First-principles data

Ga2Al2P3Sb (Cm, #8) | DFT-PBEsol | E_form: -0.36 eV per atom
ZrPdSn (Pnma, #62) | DFT-PBEsol | E_form: -0.74 eV per atom